amorphous phase of W₄₈B₁₂N₄₀, amorphized by a melt-quench cycle by GGA-PBEsol (remark: some light atoms bonded to each other; not fully relaxed; a learned potential made the glass) => typical distance from B to the nearest atom of the same element 2.32 Å, typical B–N distance (closest N to each B) 2.75 Å, typical B–W distance (closest W to each B) 2.25 Å, typical distance from N to the nearest atom of the same element 2.58 Å, typical N–W distance (closest W to each N) 1.99 Å, typical distance from W to the nearest atom of the same element 2.69 Å